DFT results

formula, space group, case, expt., method, remark, result
CsCaSbCl6, P312, -, -, r2SCAN, -, theoretical widest gap near the Fermi level 3.885 eV; theoretical gap between filled and empty levels 3.885 eV
Al4N2AsP, Cc, -, -, SevenNet-l3i5 (machine-learned potential), -, energy of mixing from Al2NP and Al2NAs in the Pmn21 structure -0.639 meV/atom
Co4Pt4Ni(100) surface, "I4/mmm, No. 139", 7.9 Å thick layer, -, vdW-DF-C09, doubtful: it includes the strain energy of another functional's geometry, surface energy 2.90 J/m²
YCuBi2(100) surface, "P4/nmm, No. 129", 6.7 Å thick layer, -, HSE06, -, theoretical band gap 0.00 eV
Cu2ZnSnSSe3, "P1, No. 1", -, "Cu2ZnSn(S0.25Se0.75)4 (alloy, kesterite, I-4): optical gap 1.1 eV (film, solar cell absorber, S/(S+Se) ratio by EDS, external quantum efficiency)", HSE12, doubtful, theoretical widest gap near the Fermi level 1.316 eV
MnNb2S6, "C2/m, No. 12", "freestanding sheet, 1 monolayer", -, HSE06, not the ground state, theoretical band gap 0.00 eV
UCu2Ge2, I4/mmm, "(100) surface, 6.0 Å film", -, r2SCAN, -, work function 4.14 eV
Ga2GeTe, I-42d, "(110) surface, 4.2 Å film", -, r2SCAN, -, surface energy 0.49 J/m²
PbZnSe2, "P63mc, No. 186", "substitutional Bi impurity at the Pb site, 1 out of 8", -, BEEF-vdW, doubtful, substitution energy 0.96 eV
ZrBrCl, -, "neutral antisite Br on the Cl sublattice in a sheet, 36 atoms/cell", -, HISS, -, electron affinity 3.73 eV
WReSSe3, "Pmn21, No. 31", "freestanding sheet, 1 monolayer", -, rVV10, "doubtful: the cells may differ in a second way, such as a distortion that only some of them made, so their differences needn't come from the stated change", cleavage energy 0.50 J/m²
MgRhSi2(010) surface, "Cmcm, No. 63", 4.5 Å thick layer, -, PBEsol, -, work function 4.32 eV
ordered Hf0.8Ti0.2C, "I4/m, No. 87", -, -, SG4, -, density of states within about 0.2 eV of the Fermi level 0.140 states/eV per atom
Co2NiAgAl4, Cmmm, "(100) surface, 15.1 Å film", -, PBEsol, -, work function 4.08 eV
Nb5Ru6Pd(001) surface, "Immm, No. 71", 12.7 Å thick layer, -, r2SCAN+SOC, doubtful: it includes the strain energy of another functional's geometry, surface energy 2.62 J/m²
Cs2IrOCl5, Cmcm, "(001) surface, 8.6 Å film", -, r2SCAN, -, ionization potential 6.50 eV
GaAl5, "P-6m2, No. 187", "substitutional Cu impurity at the Ga site, 1 out of 4", -, PBEsol, -, substitution energy 0.07 eV
Ge2SnClF7, "Cm, No. 8", -, -, rev-vdW-DF2, -, volume 18.0 Å³ per atom
HgIn2PbCl4, C2/m, "Cd substituting for In, 1 in 6", -, HSE06, doubtful: it relaxed to a cell whose proportions differ from the given one's by over 8%, theoretical widest gap near the Fermi level 1.292 eV; theoretical gap between filled and empty levels 0.000 eV
Ga2Te5, "C2/m, No. 12", "neutral Ga vacancy, tellurium-rich, 35 atoms/cell", -, LDA, doubtful: it includes the strain energy of another functional's geometry, defect formation energy 1.68 eV
BaNiAuP(100) surface, "P4/nmm, No. 129", 5.8 Å thick layer, -, r2SCAN, -, mean distance to the nearest neighbour 2.562 Å; distance between the film's outermost nuclei 4.886 Å; shortest distance between two atoms 2.141 Å
ordered Ga0.4Al0.6P0.2Sb0.4As0.4, "C2, No. 5", -, -, LAK, doubtful: it includes the strain energy of another functional's geometry, energy of mixing from Ga2Al3PAs4 and Ga2Al3PSb4 in the Imm2 structure 16.99 meV/atom
Ca2Pd6Sb(100) surface, "C2/m, No. 12", 19.0 Å thick layer, -, rev-vdW-DF2, -, density of states within about 0.2 eV of the Fermi level 0.459 states/eV per atom
ordered SrAg2In1.5Al0.5, "P-4m2, No. 115", "neutral antisite Ag on the In sublattice (4-fold site), 30 atoms/cell", -, PBEsol, -, density of states within about 0.4 eV of the Fermi level 0.493 states/eV per atom
Tl2MnCl2Br4, "I4/mmm, No. 139", "neutral antisite Cl on the Mn sublattice, 36-site supercell, all Δμ = 0 relative to the elemental phases", -, HSE06, doubtful: it includes the strain energy of another functional's geometry, defect formation energy 7.62 eV
Pb6STe4Se, Cm, -, -, MACE-MPA-0 (machine-learned potential), -, volume 33.1 Å³ per atom
Mn2FeCoC4, "C2, No. 5", -, -, HSE06, -, density of states within about 0.4 eV of the Fermi level 0.268 states/eV per atom; spin polarisation near the Fermi level 22.96 %; largest spin moment on one atom 2.857 μB
Ir3Co4Pt(110) surface, "P4mm, No. 99", 7.5 Å thick layer, -, PBEsol, -, density of states within about 0.2 eV of the Fermi level 1.473 states/eV per atom; spin polarisation near the Fermi level -18.49 %; largest spin moment on one atom 1.840 μB
Ta2O5, "Cmmm, No. 65", "substitutional Se impurity at the O site (site 3 of 3), with 5% selenium", undoped Ta2O5 (orthorhombic): band gap 4.1 eV, HISS, -, theoretical widest gap near the Fermi level 3.014 eV; theoretical gap between filled and empty levels 3.014 eV
Cr3Si-type Nb3Pt, -, -, -, PET-OMAD-S (machine-learned potential), -, energy of formation -0.43 eV per atom
Y3NiAl3Ge2(10-10) surface, "P-62m, No. 189", 17.9 Å thick layer, -, vdW-DF, -, density of states within about 0.2 eV of the Fermi level 0.463 states/eV per atom
CeC3O6H3, "R3m, No. 160", "neutral H vacancy, 26-site supercell, all Δμ = 0 relative to the elemental phases", -, MACE-MPA-0 (machine-learned potential), -, defect formation energy 2.04 eV